Simulation summary

According to HSE, SnTa4O11 in P6322 has a calculated minimum direct energy gap of 3.34 eV and a calculated SOC-corrected band gap of 3.22 eV.
At the HSE level, Ac3NaGeTe3 in I4_132 shows a calculated minimum direct energy gap of 0.71 eV.